When Al7P4Sb3 in R3m is calculated with DFT (PBEsol) (remark: doubtful: the gap is so narrow that the bands may be crossed or inverted), the theoretical minimum direct energy gap is 0.360 eV. When NbBaN2O8 in P-3m1 is calculated with MACE-MPA-0 (machine-learned potential), the lowest zone-center optical phonon frequency (negative if imaginary) is -125.0 1/cm. When NbTaCr2C4 in R-3m (R-3m configuration, 40% heteroatomic pairs) is calculated with PET-OMat-S (machine-learned potential), the cell volume per atom is 10.1 Å³/atom. When thulium oxyselenide in P-3m1 is calculated with DFT (PBEsol), the cell volume per atom is 16.4 Å³/atom. When InZn4Cu5 in P4/mmm (uniaxial strain ε = +1.6% along [110]) is calculated with DFT (PBEsol) (remark: doubtful), the E_strained − E_unstrained is 1.118 meV per atom. We ran HSE06 hybrid DFT on Bi3O4Cl in P4/mmm and found that its theoretical minimum direct energy gap is 2.575 eV. We ran optB88-vdW on Ti2PSb in P63/mmc and found that its cell volume per atom is 18.4 Å³/atom. We ran HSE06 hybrid DFT on SnZnSe in P3m1 and found that its cell volume per atom is 22.6 Å³/atom.